DFT results

Crystal, Symmetry, Case, Theory, Remark, Result, expt.
TiCo2B4 (112), Immm, nonmagnetic calculation, r2SCAN, -, workfunction 4.86 eV, -
La2B4O9, P-1, (10-1) surface, "band alignment (HSE06, as a correction to r2SCAN)", about 1.4 eV less on a face of like energy, Ev(GaN) − Ev at the HSE06 level 1.60 eV; minimum carrier injection barrier from GaN at the lowest-energy surface in HSE06 1.60 eV, -
Nd2BC (40-3), C2/m, -, vdW-DF3-opt2, -, E_surf 0.98 J m⁻², -
CaMg2Bi2, P-3m1, -, r2SCAN, -, high-frequency dielectric constant ε∞ (r2SCAN) 10.78, -
Nb3NiSi3 (10-1), C2/m, nonmagnetic calculation, PBEsol, -, E_surf 2.44 J m⁻², -
Ag2GeTeS2, Cc, -, r2SCAN+rVV10, -, modulus of rigidity (G) 12 GPa; modulus of elasticity in tension 34 GPa, -
trechmannite (AgAsS2), -, -, r2SCAN, -, electron DOS mass 5.93 m0; valence-band DOS effective mass 7.73 m0; minimum interband spacing to the next-higher band over near-edge electron states 0.29 eV; minimum directional electron effective mass 0.93 m0; electron effective mass in the heaviest direction 2.66 m0; absolute CBM offset between spin channels 0.00 eV, -
PdSO3, P21/m, -, DD-r2SCANH with spin-orbit coupling, -, "DD-r²SCANH direct–fundamental gap difference Eg,dir − Eg 0.32 eV", -
orthorhombic CaMoO3, -, -, "r2SCAN+U, quasi-harmonic to first order", -, "r2SCAN+U mean linear CTE at 300 K 7.8 ppm/°C; mean αL (r²SCAN+U, 300–1000 K) 9.0 ppm/°C; r2SCAN+U Grüneisen parameter γ at 300 K 1.49; isochoric thermal pressure coefficient γV at 300 K from r2SCAN with a Hubbard U correction 4.03 MPa/K", "linear thermal expansion coefficient 11 10⁻⁶/K (perovskite, 300 to 1273 K, oxygen-deficient, in air, N2 or H2)"
CdZn4S5, R3m, -, r2SCAN+rVV10, -, modulus of rigidity (G) 29 GPa; modulus of elasticity in tension 78 GPa, -
wurtsalt ZnZrN2, P3m1, -, HSE06+D3, -, net spin moment 0.00 Bohr magnetons per atom, -
Zr4AlSi (110), I422, -, RPBE, "on the second side of (110), next to Zr", "ΔE‡(N2* dissociation, RPBE) 1.00 eV; N2 dissociation TS energy (RPBE) -2.038 eV; dissociative chemisorption energy of N2 with fragments on neighbouring sites at the RPBE level -4.10 eV", -